Crystal	System	Method	Remark	Nuclear quadrupole coupling constant C_Q of ¹⁷O [MHz]	EFG tensor asymmetry
a-InGaZnO4 (cooling rate 3 K/ps)	O atom (bonded to 1 In, 1 Ga and 1 Zn at 1.83 to 2.08 Å), defect-free, quenched sample 7	r²SCAN	such values missed their lab check; a learned potential made the glass	5.78	0.31